Crystal; Case; Method; Remark; Result
dissociation of adsorbed RuH2(PF3) into RuH(PF3)* and H* on Al-terminated RuAl(100); -; optB88-vdW//rev-vdW-DF2; this method puts whole depositions too far uphill; reaction energy (each species adsorbed separately) 0.71 eV
a-InGaZnO4; O atom (neighbours Ga at 1.87 Å (which has 4 O), Zn at 1.96 Å (4 O), Zn at 2.14 Å (4 O), Ga at 2.24 Å (5 O)), defect-free, quenched sample 6, 1 eV broadening, energy scale calibrated to ZnO's measured peak; r2SCAN with half a core hole; "such values missed their lab check; a learned potential made the glass"; "onset of the O K-edge absorption (where the cross-section reaches 0.25 Mb) 532.50 eV; centroid of the O K-edge absorption (over 528 to 548 eV) 538.60 eV; peak energy of the O K-edge absorption (1st of 3 peaks) 534.9 eV; peak energy of the O K-edge absorption (2nd of 3 peaks) 539.2 eV; peak energy of the O K-edge absorption (3rd of 3 peaks) 544.0 eV"
isolated slab with 5 metal-atom layers built from bulk ferroelectric Pca21 HfO2 in the (111) orientation; polar axis c, at +3% biaxial strain, with 1 × (OH⁻ added on the positive face and H⁺ added on the negative face) per 48 Å² cell; r2SCAN+rVV10; not checked against measurements; "mean cation Bader charge in cation layer 1 (counted from the polarization's positive face) 2.63 e; mean cation Bader charge in cation layer 2 (counted from the polarization's positive face) 2.67 e; mean cation Bader charge in cation layer 3 (counted from the polarization's positive face) 2.67 e; mean cation Bader charge in cation layer 4 (counted from the polarization's positive face) 2.67 e; mean cation Bader charge in cation layer 5 (counted from the polarization's positive face) 2.64 e"
diamond cubic Si; B_{Si}–S_{Si}, charge +1, atom: S with 3 Si at 2.33 Å and 1 B at 3.00 Å, part of the defect; r2SCAN ΔSCF; "such values missed their lab check, which had only other elements; one k-point can split like atoms by about 0.3 eV; less sure, as charge may have moved towards the hole"; "core-level S 2p binding-energy shift (relative to S on Si's site at charge 0) 0.63 eV; final-state (screening) part of the S 2p shift (relative to S on Si's site at charge 0) 0.30 eV"
alpha-quartz SiO2; V_{O}–V_{O}, charge +1, spin 1/2, about C1 symmetry; r2SCAN on HSE06 geometries; this charge is never the stable one; "net spin on all the O atoms 0.22 electrons; net spin on all the Si atoms 0.78 electrons"
amorphous Ga2O3; "Ga atom (bonded to 4 O; 1.91 Å from the defect) at an O vacancy (charge +2; the missing O was bonded to 3 Ga; nearest metals Ga at 1.9 Å, Ga at 2.0 Å, Ga at 2.1 Å, Ga at 2.7 Å and Ga at 2.9 Å)"; HSE06 on r2SCAN geometries; "such values missed their lab check; a learned potential made the glass; the sign means little, as η is near 1"; quadrupole coupling C_Q of ⁷¹Ga -14.5 MHz
reaction GaCl2Br(g) + e⁻ → GaCl2⁺(g) + Br⁻(g) + e⁻; -; B2GP-PLYP-D3(BJ)//ωB97X-D3(BJ); not checked against measurements; thermochemical threshold energy at 0 K 8.43 eV
the reaction H2* → 2 H* on Mo(110) precovered with 2.3 PhEt per nm²; 1.75 nm² cell, PhEt: ethylbenzene; optB88-vdW//rev-vdW-DF2; "the same calculation in rev-vdW-DF2 missed its lab check on clean surfaces' barriers; the clean surface's cell may differ in width"; energy of the transition state less that on the clean surface, both relative to the gas -0.02 eV
individual Cu ad-atom on Cu(111) whose topmost layer has one in four atoms replaced by Ge; -; transition-state theory on PBEsol with r2SCAN+rVV10's prefactor; "not checked against measurements; the added element's arrangement is assumed; only a scale, as the barrier is under 3 kT"; "rate per path of hopping in the easiest direction (250 °C) 1.1e+11 s⁻¹; rate per path of hopping in the easiest direction (400 °C) 1.9e+11 s⁻¹"
a-InGaZnO (In:Ga:Zn = 2:2:1); O atom (bonded to 1 In and 2 Ga at 1.89 to 2.07 Å), defect-free, quenched sample 5; r2SCAN with semicore states; "such values missed their lab check; a learned potential made the glass"; quadrupole coupling C_Q of ¹⁷O 3.51 MHz
gas-phase dissociation AlHMe2⁻ → AlHMe + CH3⁻; -; ωB97M-V//ωB97X-D3(BJ); "not checked against measurements; the ion is at best metastable"; dissociation energy at 0 K 3.47 eV
clean bixbyite In2O3(111); ligand transfer O* + Hacac → O-H* + acac*, which hands acac to a top In atom (originally bonded to 5 O), 1.78 nm² cell; r2SCAN+rVV10; not checked against measurements; "activation barrier (from the adsorbed state) 0.26 eV; transition-state energy (relative to the separated reactants) -1.25 eV; reverse barrier 0.65 eV; overall barrier (largest rise from any state to a later one) 0.26 eV"